Within r²SCAN, tetragonal Pb2HfSnO6 in P4/mmm (remark: doubtful) is found to have a mh* (harmonic average over directions) of 1.636 m_e.
BeCd3SeTe3 in Amm2 was studied in r²SCAN, where its mh* (harmonic average over directions) equals 0.258 m_e, its modulus of rigidity (Hill average) equals 18.02 GPa, its E_Hill equals 47.91 GPa, its νH equals 0.329 and its polycrystalline P-wave velocity equals 3.574 km s⁻¹.
rhombohedral InGaSc5Sb7 in R3m was studied in r²SCAN, where its mh* (harmonic average over directions) equals 0.251 m_e.
tetragonal BaYAlO4 in I4mm was studied in LDA+U+SOC, where its mh* (harmonic average over directions) equals 1.260 m_e.
Within TASK, triclinic NaC9H7O7 in P-1 (remark: doubtful) is found to have a mh* (harmonic average over directions) of 2.932 m_e.
La2Zr2O7 in Fd-3m (-2% biaxial strain in the (001) plane) was studied in r²SCAN, where its mh* (harmonic average over directions) equals 0.829 m_e, its E_strained − E_unstrained equals 11.21 meV/atom and its direction-averaged in-plane stress σip (positive for tension) equals -6.374 GPa.
Within r²SCAN, monoclinic Na2LiSbS4 in C2 (remark: doubtful) is found to have a mh* (harmonic average over directions) of 4.869 m_e.
triclinic CF5NS2 in P-1 (under biaxial strain of -1% in the (100) plane) was studied in HSE06+D3 (remark: doubtful), where its mh* (harmonic average over directions) equals 5.862 m_e.